Compound & Space group & Theory & Minimum optical phonon frequency ω_min at the Γ point (imaginary modes negative) [1/cm] \\
\hline
PtPd2Cu & Cmcm & EAM (force field) & 76.06 \\
La2AsBi & R-3m & PET-OMat-S (machine-learned potential) & 83.93 \\
HfTe5 & Cm & rVV10 & 28.36 \\
Sr2NF & Fd-3m & SevenNet-l3i5 (machine-learned potential) & 84.72 \\
LaRh2B2N & I4/mmm & DFT-PBEsol & 116.3 \\
MnCuGa & P63/mmc & DFT-PBEsol & 66.78 \\
LaRuCo2 & R3m & DFT-PBEsol & 64.79 \\
Cd2HgSeTe2 & Cmc21 & PET-OMat-S (machine-learned potential) & 24.81 \\
Sr2La2O5 & Cmce & DFT-PBEsol & 61.53 \\
Pd2AuBi4 & R-3m & MACE-MPA-0 (machine-learned potential) & 36.11 \\
AgSn4Sb5 & I4/mmm & DFT-PBEsol & 15.85 \\
Fe4CoPd2Ni & P4mm & PET-OMat-S (machine-learned potential) & 73.18 \\